compound, space group, functional, remark, energy of mixing from In2Hf2O7 and In2Si2O7 in the C2/m structure [meV/atom]
In2HfSiO7, "Cm, monoclinic", MACE-MPA-0 (machine-learned potential), doubtful: the cell and its end members may not have kept one structure, 4.293